Calculated properties

Crystal	Symmetry	Case	Method	Remark	Result	experimental value
monoclinic CdMnTe₂	No. 8	under +2.25% shear between [100] and [010]	LDA (VWN)	-	magnetic moment per atom 0.00 μ_B/atom	-
tetragonal Ga₂PAs	No. 115	-	PET-MAD-S 1.6 (machine-learned potential)	-	cell volume per atom 21.5 Å^3/atom	-
Ga3P2Sb	P3m1	-	PBEsol	-	min. optical phonon freq. at Γ (imag. as negative) 49.21 cm-1	-
ZrHfN2	Pmmn	-	LDA	-	density of states within about 0.2 eV of the Fermi energy 0.293 states/eV per atom	-
monoclinic Ge₃SeTe₂	No. 12	-	PET-OMat-S (machine-learned potential)	without LO-TO splitting	maximum zone-center phonon frequency (no LO-TO splitting) 158 cm-1	-
ZrPt2Se6	P-3m1	-1.2% biaxial strain in the (0001) plane	rev-vdW-DF2	-	strain along the (0001) plane normal 1.377 %	-
cubic perovskite PbZrO₃	-	-	PBE	-	theoretical E_g (direct) 2.450 eV	-
cubic perovskite LaAlO₃	-	ε_biax = +4.5% in the (111) plane, all other strains zero	PBE	-	average distance from each atom to its closest neighbor 2.122 Å; shortest O nearest-neighbour distance 1.967 Å; longest O–neighbour distance in the first coordination sphere 1.967 Å	-
rutile TiO2	P42/mnm	-	PBE	-	bulk elastic modulus 207 GPa	bulk modulus 210 GPa (rutile, 298 K)
Cd2SSe	P3m1	+2.25% biaxial strain in the (0001) plane	PBEsol	-	a-axis length 4.310 Å; cell parameter along the c axis 6.743 Å; crystallographic density D_x 5.141 g/cm^3; average distance from each atom to its closest neighbor 2.573 Å; shortest Cd nearest-neighbour distance 2.539 Å; longest Cd–neighbour distance in the first coordination sphere 2.654 Å	-
rhombohedral TlBiSeTe	No. 160	ε_biax = -1% in the (0001) plane	PBEsol	-	elastic strain energy 1.198 meV/atom; mean in-plane stress σ_∥ (positive = tensile) -0.608 GPa	-
orthorhombic Ni₂AlSb	No. 31	-	r2SCAN+rVV10	-	density of states within about 0.2 eV of the Fermi energy 0.341 states/eV per atom	-
MoB	I41/amd	-	revTPSS	-	density of states within about 0.2 eV of the Fermi energy 0.329 states/eV per atom	-
monoclinic CuAl₃	No. 12	uniaxial [100] strain of +2.4%, laterally clamped	EAM (force field)	without LO-TO splitting	maximum zone-center phonon frequency (no LO-TO splitting) 427 cm-1	-
orthorhombic HfTaSi	No. 38	+3% [010] uniaxial strain	PBE	-	a-axis length 4.413 Å; lattice parameter b 3.631 Å; cell parameter along the c axis 13.24 Å; crystallographic density D_x 12.13 g/cm^3; average distance from each atom to its closest neighbor 2.786 Å; shortest Ta nearest-neighbour distance 2.712 Å	-
trigonal PbCdSe₂	No. 156	-	LDA	doubtful	orientationally averaged effective hole mass (harmonic average) 0.489 mₑ	-